Simulation summary

* Ni-Au-Cu-Sn compound Ni₂Au₃CuSn₆ (No. 164), point defect Cu_Au× (next to 1 Cu, 1 Ni and 6 Sn), simulation box of 36 atoms: AM05 near-Fermi-level density of states (DOS, window half-width ≈ 0.4 eV) 0.405 states/eV per atom
* rutile O₂Sn (No. 136): TPSS median energy of optical excitations 8.231 eV
* La-Pt-Au-Ga compound LaPtAuGa₂ (No. 129), (1 1 0) surface, film 6.6 angstroms in thickness: WC calculated E_gap 0.0 eV
* GeSc₅Se₅ (No. 12), (1 0 0) surface, film 11.4 angstroms in thickness: PET-OMat-S (machine-learned potential) surface energy γ 1.1 J/m^2
* Zr-Nb-Ni compound ZrNb₇Ni (No. 44): PET-OMat-S (machine-learned potential) VRH shear modulus G 27.73 GPa, E_VRH 78.67 GPa, maximum phonon frequency at Γ (simulation cell) 224.0 cm^-1, ΔH_mix relative to Zr₈Ni (I4/mmm) and Nb₈Ni (I4/mmm) 33.72 meV atom⁻¹, Poisson's ratio (Hill) 0.418, speed of sound (longitudinal, polycrystalline) 4.900 km s⁻¹
* Mg14InGa (P4/mmm), Al substituting for Ga, 1 in 4: PBEsol (remark: doubtful) near-Fermi-level density of states (DOS, window half-width ≈ 0.4 eV) 0.387 states/eV per atom
* cobalt aluminum silicide (Co₂AlSi₂) (No. 164), point defect Cd_Al, 1 in every 9 substituted: PET-OMAD-S (machine-learned potential) ΔE_sub 2.4 eV
* LiNbO3-type MgO₃Ti, (112̄0) surface, film 10.1 angstroms in thickness: HISS calculated smallest valence-to-conduction band gap at the same k-point 5.349 eV [experimental value: bulk MgO3Ti (geikielite, R-3): band gap = 3.7 eV]